DD-PBE0 on HSE06 geometries gives an interstitial H atom (H_i) in rutile (titanium dioxide) (charge 0, spin 1/2, about C1 symmetry, nucleus: Ti with 6 O at 1.88 to 2.02 Å, 2.83 Å from the atom with the most spin) (remark: hardly checked against measurements for such a metal; much of the isotropic part may be the PAW potential's error; the orbital term is left out, and may be large) an isotropic HFCC of titanium-47 of 5.55 MHz.